DFT results

hydrogen interstitial (H_i) in amorphous In-Zn oxide with In:Zn = 2:1, structure 8, 168 atoms per cell | r2SCAN + transition-state theory (remark: a learned potential made the glass; not checked against measurements) | proton diffusivity relative to that of the deuteron at 100 °C: 1.5 | proton diffusivity relative to that of the deuteron at 200 °C: 1.4 | proton diffusivity relative to that of the deuteron at 300 °C: 1.3 | proton diffusivity relative to that of the deuteron at 400 °C: 1.3
gaseous ScCl3, name: scandium trichloride | ωB97M-V without VV10//ωB97X-D3(BJ) (remark: not checked against measurements) | static isotropic electronic polarizability α_iso: 11.2 Å3
oxygen vacancy (V_O) close to the interface between amorphous HfO2 and amorphous In2O3, 1.6 Å into the amorphous In2O3 from interface 2, total charge 0, reaction: the O vacancy + H2 → 2 H on its cations | RPBE (remark: one path at one site in one model; may include a change elsewhere in the stack; not checked against measurements) | activation energy for the reverse reaction, E_a,r: 0.58 eV
SiH2(NEt2)2 adsorbed on dried amorphous SiO2, with strained, exposed Si and 1.4 free OH per nm², coverage 0.69 per nm², reacted: split into SiC4H12N (on O) and C4H10N (on Si), 1 Si-N bond opened | RPBE-D3//r2SCAN+rVV10 (remark: the same calculation in r2SCAN+rVV10 missed its lab check; one small patch, and a learned potential made the glass; the surface is metastable, as it has a lower form; other products may be lower) | reactive adsorption energy from the gas (negative if exothermic): -3.46 eV